According to optB88-vdW, AgCdSeF (space group P4/nmm) (on the lattice of AgPbSeF) has a density of states N(E) averaged over approximately EF ± 0.2 eV of 0.178 states/eV per atom.
According to PBEsol, BiCoTa3 (space group P2_1/m) (on the lattice of Zr3CoBi) has a density of states N(E) averaged over approximately EF ± 0.2 eV of 0.830 states/eV per atom.
At the PBEsol level, NaGeO (space group I4/mmm) shows a density of states N(E) averaged over approximately EF ± 0.2 eV of 0.240 states/eV per atom.
According to HSE06, SrMnSb2 (space group P4/nmm) has a net magnetization of 0.00 μ_B/atom.
At the r2SCAN+SOC level, SrAu2Ga2 (space group P4/nmm) (at 3 GPa) shows a density of states N(E) averaged over approximately EF ± 0.2 eV of 0.399 states/eV per atom.
At the rev-vdW-DF2 level, Hf4AuGeC2 (space group P-6m2) (-1.5% biaxial strain in the (0001) plane) shows a density of states N(E) averaged over approximately EF ± 0.2 eV of 0.459 states/eV per atom.
At the PET-OMat-S (machine-learned potential) level, Hg2Zn5Se7 (space group R3m) shows a formation energy of -0.54 eV atom⁻¹.
According to LDA, C7H10O5 (space group P2_1) (at 1.5 GPa) has an effective mass of electrons of 3.80 m₀.
At the PBEsol level, ScInPbCl6 (space group P312) (on the lattice of ScInPbBr6) shows a hole conductivity effective mass (directional harmonic mean) of 1.547 m₀, a G_VRH of 1.71 GPa, a VRH Young's modulus of 4.79 GPa, an elastic stiffness coefficient c11 of 18.50 GPa and an elastic stiffness coefficient c12 of 17.46 GPa.
At the r2SCAN level, CuCdGe2P3As (space group P1) shows a formation energy of -0.08 eV atom⁻¹.
According to PBEsol, Mg2SnSiN4 (space group I-4) (-4.5% biaxial strain in the (001) plane, other dimensions held) has a lowest Γ-point phonon frequency excluding acoustic modes (imaginary reported as negative) of 215.6 cm⁻¹, a direction-averaged optical dielectric constant of 5.059, a mean long-wavelength refractive index of 2.249 and a ne − no of 0.082.
At the LDA level, cubic TiBaO3 (at 8 GPa) shows a calculated direct band gap of 1.889 eV. Measurements on TiBaO3 (Pm-3m) at ambient pressure find a band gap of 3.41 eV (thermal gap from high-temperature equilibrium conductivity (above 600 C), conductivity minimum vs PO2).